First-principles data

potassium indium sulfide KInS2 in #166 by WC -> calculated band gap 1.9 eV
intermetallic ScPtCu in #63 by HSE03 -> calculated band gap 0.0 eV